DFT results

r²SCAN gives Au1 B1 Pd1 Pt1 (R3m) an electronic DOS at the Fermi energy of 0.24 per eV per atom. r2SCAN+rVV10 predicts that Bi1 In1 S2 (P2<sub>1</sub>/m) has an electronic DOS at the Fermi energy of 0.010 per eV per atom.